Computed values

LAK gives NaSn2As2 [R-3m] (remark: doubtful: it includes the strain energy of another functional's geometry) a formation enthalpy of -0.22 eV/atom.
DFT-PBEsol predicts that Ge9Si5 [R3m] has a formation enthalpy of 0.02 eV/atom.
DFT (r2SCAN) gives Cd$_{2}$STe [P6$_{3}$mc, no. 186] (P3m1 ordering, 50% unlike pairs) a cell volume per atom of 30.1 Å^3/atom.
AM05 gives HfZrN$_{2}$ (hafnium zirconium nitride) [P4/mmm, no. 123] an electronic density of states near the Fermi level (within about 0.2 eV) of 0.307 states/eV per atom and an average electron speed at the Fermi level of 10.14 10⁵ m/s.
WC predicts that CaMg14Nb [P-6m2] (-0.8% biaxial strain in the (0001) plane) has an electronic density of states near the Fermi level (within about 0.4 eV) of 0.608 states/eV per atom.
DFT-PBEsol gives Ag$_{2}$ZnO$_{4}$ (silver zinc oxide) [I4$_{1}$/amd, no. 141] a cell volume per atom of 13.0 Å^3/atom.
DFT (LDA) gives In$_{4}$Se$_{3}$S [P3m1, no. 156] a harmonic average of the effective mass of holes over crystal directions of 0.105 m0.
PET-OMat-S (machine-learned potential) predicts that Fe2Ni3 [P-3m1] (remark: without LO-TO splitting) has a highest-frequency Γ mode without LO–TO splitting of 292 cm⁻¹.